DFT results

* In5Ge3 (space group #139): DFT-r2SCAN net magnetic moment μ 0.00 μ_B/atom
* Y2Co3Ru (space group #166), (01-12) face: DFT-r2SCAN work function Φ 3.23 eV